{"compound": "hydroxylated m-ZrO2(-111) with 4.5 bridging OH/nm²", "system": "reaction HfI4 → HfI3* + I*, slab cell with a surface area of 1.33 nm²", "method": "rev-vdW-DF2//r2SCAN+rVV10", "remark": "not checked against measurements", "adsorbed-product state energy with respect to the isolated reactants [eV]": -2.71}
{"compound": "α-beryllia", "system": "Cu-for-Be substitution (CuBe)", "method": "r2SCAN meta-GGA", "shortest Cu–O bond length, q = +1 [Å]": 1.82, "magnitude of the Cu displacement from its lattice site for defect charge +1 [Å]": 0.15, "shortest Cu–O bond length, q = 0 [Å]": 1.83, "magnitude of the Cu displacement from its lattice site for defect charge 0 [Å]": 0.04, "shortest Cu–O bond length, q = -1 [Å]": 1.92, "magnitude of the Cu displacement from its lattice site for defect charge -1 [Å]": 0.05}
{"compound": "β-silicon carbide", "system": "Cl-for-C substitution (ClC), charge state +3, free-carrier scattering neglected", "method": "PBEsol (partly with r2SCAN force constants) + T-matrix and Boltzmann transport", "remark": "the same calculation in r2SCAN missed its lab check on dopants that give free carriers; the defect's scattering is probably a little low; may not be converged in the phonon mesh; from a small supercell, whose images affect the defect strongly", "phononic thermal conductivity at 300 K with 1 × 10¹⁷ defects per cubic centimeter [W/(m K)]": 482, "κL at 300 K with 1 × 10¹⁸ defects/cm³ [W/(m K)]": 471, "lattice heat conductivity for 1 × 10¹⁹ defects per cubic centimeter at 300 K [W/(m K)]": 400, "κ_latt(300 K) at a defect concentration of 1×10²⁰ cm⁻³ [W/(m K)]": 236, "κph (T = 300 K, n_def = 1 × 10²¹ cm⁻³) [W/(m K)]": 110}
{"compound": "adsorbate-free Mo(110)", "system": "C atom (in C4H10Al; bonded to 3 H and C; 3.3 Å above the adsorbate-free surface's top heavy atom) of reacted AlEt3 (split into C4H10Al (on Mo) and C2H5 (on Mo)), coverage = 0.89/nm2", "method": "r2SCAN ΔSCF on r2SCAN+rVV10 geometries", "remark": "its lab check passed, but had no case like this; other products may be lower", "C 1s XPS peak position on a Fermi-referenced binding-energy scale calibrated with one measured line [eV]": 284.61}
{"compound": "clean copper (111) surface", "system": "reaction Ru(dmbd)(CO)3 → Ru(dmbd)(CO)2* + CO* (Ru(dmbd)(CO)3 = tricarbonyl(2,3-dimethylbutadiene)ruthenium) at a full inhibitor layer of butanethiol (bound by BuSH → C4H9S* + ½ H2; 6.1 per nm²), less one molecule per cell,, slab cell with a surface area of 1.48 nm²", "method": "optB88-vdW//r2SCAN+rVV10", "remark": "not checked against measurements; the inhibitors move aside, over an unknown barrier", "adsorbed-product state energy with respect to the isolated reactants [eV]": 0.81}
{"compound": "Si(111) with top-site H termination (one H per top Si atom) and 2.6 Br per nm² substituted for H", "system": "A = 1.15 nm² per surface cell", "method": "r2SCAN+rVV10", "remark": "this method missed its lab check on level shifts", "Ev of the slab relative to E_vac [eV]": -5.43, "LUMO energy of the slab with respect to the vacuum level [eV]": -4.14}
{"compound": "bixbyite indium sesquioxide", "space_group": "Ia-3", "system": "Ca-for-In substitution (CaIn), charge +1, spin 1, on the In site with 6 O at a mean 2.18 Å, about Ci symmetry, nucleus: In with 6 O at 2.11 to 2.24 Å, 2.23 Å from the atom with the most spin, mean of 2 alike", "method": "PBEsol on HSE06 geometries", "remark": "a lower, rearranged state exists; the isotropic part lacks core polarization", "¹¹⁵In isotropic hyperfine constant [MHz]": -34.0, "axial component of the ¹¹⁵In hyperfine tensor, (A∥ − a_iso)/2 [MHz]": -1.14}
{"compound": "silicon–bromine bond cleavage by NH3 in aqueous media on a halogen-etched silicon surface modeled as a Si(SiH3)3–Br cluster", "system": "3 extra explicit H2O, [etchant] = 1 M, associative pathway", "method": "ωB97M-V/SMD//B3LYP-D4", "remark": "this method missed its lab check; no saddle was found, so a constrained structure stands in for it", "electronic energy of the second saddle point (Si-Br breaking) relative to the separated-reactant asymptote [kJ/mol]": -38.6}
{"compound": "SiO2 film on the Si(001) substrate", "system": "Si dangling bond (backed by two Si and one O) with added F (charge 0; 0.7 Å into the Si from the interface; nearest its centre are F at 0.8 Å, Si at 0.8 Å and O at 2.0 Å) in a stack", "method": "PBEsol on HSE06 geometries", "remark": "atoms' shifts narrowly missed their lab check; one small model of the interface", "initial-state Si 2p binding energy shift due to the defect, for a single atom 0.8 Å from the defect centre [eV]": 0.62, "initial-state O 1s binding energy shift due to the defect, for a single atom 2.0 Å from the defect centre [eV]": 0.12, "mean initial-state Si 2p core-electron binding energy shift (ΔCEBE) induced by the defect on 2 atoms lying 2.7 Å from its centre [eV]": 0.00, "initial-state O 1s binding energy shift due to the defect, for a single atom 3.6 Å from the defect centre [eV]": -0.01, "initial-state Si 2p binding energy shift due to the defect, for a single atom 3.6 Å from the defect centre [eV]": 0.06, "initial-state O 1s binding energy shift due to the defect, for a single atom 3.7 Å from the defect centre [eV]": -0.08}
{"compound": "amorphous TiO2 with 4.1 OH/nm²", "system": "tricarbonyl(trimethylenemethane)ruthenium adsorbed, slab cell with a surface area of 1.46 nm²", "method": "optB88-vdW//r2SCAN+rVV10", "remark": "not checked against measurements; one patch of a glass that a learned potential made", "adsorption energy for molecular (undissociated) adsorption, negative if favourable [eV]": -0.98}
{"compound": "amorphous 1:3:2 indium-gallium-zinc oxide", "system": "Zn atom (bonded to 4 O; to 5 O without the defect; 2.74 Å from the defect) at an O vacancy (charge 0; the missing O was bonded to 1 In, 1 Ga and 2 Zn; nearest metals Ga at 1.4 Å, Zn at 1.4 Å, In at 2.5 Å, Zn at 2.7 Å and Zn at 3.4 Å)", "method": "r2SCAN meta-GGA", "remark": "such values missed their lab check; a learned potential made the glass", "electric quadrupole interaction constant C_Q(⁶⁷Zn) [MHz]": 27.5, "asymmetry parameter η of the electric field gradient tensor": 0.42}
{"compound": "gaseous ZrCpMe2⁺", "system": "cation of: (cyclopentadienyl)dimethylzirconium", "method": "ωB97M-V//ωB97X-D3(BJ)", "spin multiplicity of the lowest electronic state": 1}
{"compound": "α-cristobalite SiO2(101) terminated by 4.9 non-geminal single silanol groups per nm²", "system": "reaction O-W(NtBu)2(NMe2)* + H2O → O-W(NtBu)2(OH)* + HNMe2 (co-reactant's ligand exchange; following O-H* + W(NtBu)2(NMe2)2 → O-W(NtBu)2(NMe2)* + HNMe2; the grafted W is bonded to one O of the surface), lateral cell area of 1.63 nm²", "method": "transition-state theory on r2SCAN+rVV10", "remark": "this method missed its lab check on barriers; the products lie above the transition state", "common logarithm of the rate constant in s⁻¹ for the adsorbed reactant to cross the barrier at 300 °C": 7.8, "common logarithm of the rate constant in s⁻¹ for the adsorbed reactant to cross the barrier at 400 °C": 8.4}
{"compound": "amorphous InGaZnO4 (a-InGaZnO4)", "system": "Ga atom (bonded to 4 O and 1 H; to 4 O without the defect; 1.90 Å from the defect) at interstitial H (charge -1; as H on metal; nearest metals Zn at 1.6 Å, Ga at 1.9 Å, Zn at 2.7 Å, Zn at 3.0 Å and Zn at 3.6 Å)", "method": "r2SCAN meta-GGA", "remark": "such values missed their lab check; a learned potential made the glass; usually not the lowest form at this charge", "nuclear quadrupole coupling constant C_Q of ⁷¹Ga [MHz]": -23.8, "asymmetry parameter η of the electric field gradient tensor": 0.34}
{"compound": "gaseous AsH2", "system": "name: arsenic dihydride", "method": "ωB97X-D3(BJ)", "r(As-H) (center to ligand) [Å]": 1.521, "θ_H-As-H [degrees]": 91}
{"compound": "isolated Ca⁰–Co⁰ atom pair", "system": "pair energy minus the sum of the isolated-atom energies, lowest state found", "method": "scalar-relativistic PBE0", "remark": "not checked against measurements", "interaction potential at an internuclear distance of 0.5 Å [eV]": 1018.6, "interaction potential at an internuclear distance of 0.6 Å [eV]": 534.6, "interaction potential at an internuclear distance of 0.7 Å [eV]": 287.6, "interaction potential at an internuclear distance of 0.8 Å [eV]": 162.9, "interaction potential at an internuclear distance of 0.9 Å [eV]": 96.44, "interaction potential at an internuclear distance of 1 Å [eV]": 58.46}
{"compound": "Ag in place of one Si atom 2.7 Å below the Si-terminated IrSi(011) surface", "system": "axes b < a < c", "method": "BEEF-vdW on rescaled rev-vdW-DF2 geometries", "remark": "the same calculation in rev-vdW-DF2 missed its lab check on pure metals; reference state: a whole plane shifted sideways, so it may depend on the slab's size", "energy change on moving the impurity to this site from an equivalent site 4.5 Å below the surface [eV]": -0.10}
{"compound": "D022 titanium trialuminide", "space_group": "I4/mmm", "system": "geometry optimized at the r²SCAN level", "method": "LAK + Boltzmann transport with a constant mean free path", "remark": "the same calculation in r2SCAN missed its lab check; a component's sign depends on the scattering that is assumed", "normal Hall coefficient at 295 K (low field along a, negative for n-type conduction) [×10⁻¹⁰ m³/C]": 2.07, "low-field ordinary RH (295 K, H ∥ c) [×10⁻¹⁰ m³/C]": 2.53, "ordinary ⟨RH⟩ (295 K, B → 0, orientation average) [×10⁻¹⁰ m³/C]": 2.23}
{"compound": "polar orthorhombic (Pca21) ZrO2 with Mg on 3.12% of the cation sites and compensating vacancies on 1.56% of the O sites", "system": "(001) film at +1% biaxial strain, one quasi-random Zr31MgO63 cell, lowest unconstrained path found for polarization reversal in 32 formula units", "method": "r2SCAN+rVV10", "cell volume per cation at the saddle point [Å3]": 34.52, "calculated bandgap energy (at the transition state) [eV]": 4.10}
{"compound": "ZB gallium(III) arsenide", "system": "Cr interstitial defect (Cr_i), at the chemical-potential limit giving the lowest formation energy, Δμ(Cr) = -0.07 eV (elemental reference)", "method": "r2SCAN with HSE06 band edges", "remark": "a lower state may be missing; not checked against measurements", "formation energy (charge +2, Fermi level at VBM) [eV]": 1.35, "formation energy (charge +1, Fermi level at VBM) [eV]": 1.32, "defect formation energy at mid-gap [eV]": 2.00}
{"compound": "amorphous Al2O3 with 7.2 OH/nm²", "system": "reaction O-[C3H9Si]* + MoO2Cl2 → O-MoOCl2(O[C3H9Si])* at a full inhibitor layer of chlorotrimethylsilane (bound by SiMe3Cl + H* → SiC3H9* + HCl; 2.7 per nm²), lateral cell area 1.11 nm², under 10 Pa of gas", "method": "transition-state theory on ωB97M-V//r2SCAN+rVV10", "remark": "not checked against measurements; one patch of a glass that a learned potential made; the product can fall back, so it assumes a further step that takes 1 s; the slab has a lower form; with estimated vibrations", "log10 of the net rate per site in s⁻¹ at 250 °C, ignoring competing reactions": -10.0, "log10 of the net rate per site in s⁻¹ at 400 °C, ignoring competing reactions": -10.8, "log10 of the net rate per site in s⁻¹ at 550 °C, ignoring competing reactions": -11.5}
{"compound": "bond scission of adsorbed RuOF3 that gives RuOF2* and F* on ruthenium (0001)", "method": "optB88-vdW//rev-vdW-DF2", "remark": "this method puts whole depositions too far uphill", "reaction energy relative to isolated adsorbed species, without coadsorbate interactions [eV]": -0.21}
{"compound": "gaseous GaH3(NH3)", "system": "name: amminetrihydridogallium", "method": "PBE0-D3(BJ)//ωB97X-D3(BJ)", "remark": "not checked against measurements; the ion is at best metastable; a dipole-bound anion wouldn't show in this basis", "adiabatic electron affinity EA_ad (anion fragments into a weakly bound complex) [eV]": -0.27}
{"compound": "perovskite-type SrTiO3 in which barium replaces 3 of the strontium atoms in 4 formula units", "system": "lowest arrangement found, (111) film at -2% biaxial strain, space group Pm, pseudocubic axes a ≤ b ≤ c, single domain at 0 K and fixed strain", "method": "DFT-LDA", "remark": "the same calculation in r2SCAN+rVV10 missed its lab check; functionals disagree on how polar it is; for one orientation of the dopants; seems to include a switch that may be irreversible; the cell is polar, so this may be a frozen ferroelectric's response; r2SCAN+rVV10 missed a lab check of how strain shifts anatase's soft mode; omits the quantum motion that keeps real SrTiO3 non-polar", "field-induced polarization perpendicular to the film at 1 MV/cm, for the softer field polarity [μC cm⁻²]": 40.94, "energy stored per unit volume at a through-thickness field of 1 MV/cm of the softer polarity [J/cm³]": 5.02}
{"compound": "Hf0.5Zr0.5O2 in the antipolar Pbca phase with Y substituting on 6.25% of cation sites and O-site vacancies on 1.56% (compensating) plus 3.12% (uncompensated) of O sites", "system": "fully relaxed Hf15Zr15Y2O61 supercell, one special quasi-random structure", "method": "HSE06 on r2SCAN+rVV10 geometries", "remark": "not checked against measurements", "calculated bandgap energy (counting any defect levels) [eV]": 1.31}
{"compound": "clean W(110) surface after addition of 7.1 F/nm²", "system": "recoil ejection of F from the surface, outward normal impulse on an outermost fluorine atom bound to the surface via 2 tungsten neighbors, recoil energy 5.525 eV, one trajectory in a 0.85 nm² simulation cell at 0 K", "method": "r2SCAN molecular dynamics", "magnetization integrated over the atomic spheres of the F at 7.43 fs [μ_B]": 0.00, "magnetization integrated over the atomic spheres of the F at 16.1 fs [μ_B]": 0.00, "magnetization integrated over the atomic spheres of the F at 24.9 fs [μ_B]": 0.00, "magnetization integrated over the atomic spheres of the F at 37.89 fs [μ_B]": 0.37, "magnetization integrated over the atomic spheres of the F at 53.38 fs [μ_B]": 0.45, "magnetization integrated over the atomic spheres of the F at 67.61 fs [μ_B]": 0.51}
{"compound": "isolated Ni⁰–In⁰ atom pair", "system": "CM-frame energies, classical scattering off the repulsive wall of the lowest electronic state found", "method": "scalar-relativistic PBE0", "remark": "not checked against measurements", "MTCS at 100 eV [Å²]": 4.33, "MTCS at 300 eV [Å²]": 2.73, "MTCS at 1000 eV [Å²]": 1.47, "MTCS at 3000 eV [Å²]": 0.791}
{"compound": "(NH2 + H)/AlN(10-10) at full coverage (one NH2 atop each surface Al, one H atop each surface N)", "system": "band of the wag of NH2 bonded to Al (mixed with the torsion of NH2 bonded to Al; 5 modes per cell) at the reacting site before the step N-H* + MoO2Cl2 → N-MoO2Cl* + HCl, A_cell = 0.9 nm²", "method": "DFT (PBEsol)", "remark": "not checked against measurements; less sure, as it couples to atoms that were held", "per-cell infrared absorption intensity for light polarized normal to the surface [km/mol]": 3.4}
{"compound": "SiH3OCH(CH3)2* dissociation to CH3CH(CH3)O* + SiH3* on Si-terminated TiSi2 (C54) (111)", "method": "rev-vdW-DF2", "remark": "this method missed its lab check; a lower path, on which other bonds change too, may exist; the barrier may be too low, as DFT didn't follow the whole path; DFT didn't follow the whole path", "activation barrier relative to the adsorbed reactant [eV]": 0.63, "TS energy vs. gas-phase reactant [eV]": -0.08}
{"compound": "Pd1 Se2 Tl2", "space_group": "Pbam", "system": "geometry optimized at the r²SCAN level, axis convention c < a < b", "method": "PBEsol + Boltzmann transport with a constant relaxation time", "remark": "the same calculation in r2SCAN missed its lab check on Hall coefficients for a constant mean free path; without dispersion, so weakly bound layers or chains may lie too far apart; it has a gap, or nearly one, in some functional, so may be no metal; so anisotropic that a polycrystal's value can lie far from the mean", "normal Hall coefficient at 295 K (low field along a, negative for n-type conduction) [×10⁻¹⁰ m³/C]": -27.1, "weak-field ordinary Hall coefficient at 295 K with the magnetic field along the b axis [×10⁻¹⁰ m³/C]": -165, "low-field ordinary RH (295 K, H ∥ c) [×10⁻¹⁰ m³/C]": -17.6, "ordinary ⟨RH⟩ (295 K, B → 0, orientation average) [×10⁻¹⁰ m³/C]": -70.0}
{"compound": "gas-phase reaction GaCl2(NHtBu) → GaCl2 + NHtBu", "method": "ωB97M(2)//PBE0-D3(BJ)", "remark": "not checked against measurements", "bond dissociation energy at 298 K (as an enthalpy) [kJ/mol]": 347.2}
{"compound": "gaseous toluene", "method": "ωB97M-V//ωB97X-D3(BJ)", "ΔE_relax (cation, neutral geometry → cation geometry) [eV]": -0.16}